Computed values

With r²SCAN, we obtain for Te substituting for Sb in Ga4NP2Sb in Pmm2 (1 in 4) a N(E) within ~0.4 eV of EF of 0.119 states/eV per atom.
Calculations on the neutral O_i defect in Ru4Rh5 in I4/mmm, no. 139 (27 atoms/cell) with r²SCAN yield a N(E) within ~0.4 eV of EF of 0.896 states/eV per atom.
Calculations on Ga substituting for Al in SrInAlGe2 in P3m1 (1 in 9) with PBEsol yield a N(E) within ~0.4 eV of EF of 0.153 states/eV per atom.
Calculations on Zn substituting for Ge (site 1 of 2) in HfCo4Ge6 in I-42m (1 in 18) with HSE06 yield a N(E) within ~0.4 eV of EF of 0.347 states/eV per atom.
With r²SCAN+SOC, we obtain for the neutral V_N defect (next to 4 Hf and 2 Nb) in Hf2Nb2CN3 in P4/mmm, no. 123 (32 atoms/cell) a N(E) within ~0.4 eV of EF of 0.373 states/eV per atom.
Calculations on the In_Sn defect in UPt2Sn in P6_3/mmc, no. 194 (1 in every 8 substituted) with rMS-RPBEl yield a N(E) within ~0.4 eV of EF of 1.581 states/eV per atom, a spin polarization ratio near the Fermi energy of 42.17 %, a total magnetization of the cell of 10.91 μ_B and a highest spin moment of any atom of 1.292 μ_B.
With r²SCAN+SOC, we obtain for WRhPt14 in P4/mmm a N(E) within ~0.4 eV of EF of 1.112 states/eV per atom.
Calculations on the Cd_Zn defect (next to 4 Ca and 4 La) in CaLa2Zn3 in P4/mmm, no. 123 (1 in every 12 substituted) with TASK yield a N(E) within ~0.4 eV of EF of 0.654 states/eV per atom.